According to DD-PBE0 on HSE06 geometries, a N–F defect pair (N_O–F_O) in monoclinic HfO2 (charge +1, spin 1/2, on the O site with 3 Hf at a mean 2.08 Å and the O site with 3 Hf at a mean 2.08 Å, about C1 symmetry, nucleus: Hf with 6 O at 2.03 to 2.24 Å and 1 N at 2.18 Å, 2.18 Å from the atom with the most spin) (remark: this charge is never the stable one) has a spin density integrated over the atom's Voronoi cell of -0.007 electrons.
At the r²SCAN on HSE06 geometries level, Cu replacing Si (Cu_Si) in sinoite (Si2N2O) (charge 0, spin 3/2, about C1 symmetry, nucleus: Si with 1 O at 1.61 Å and 3 N at 1.70 to 1.75 Å, 3.11 Å from the atom with the most spin) shows a spin density integrated over the atom's Voronoi cell of 0.005 electrons.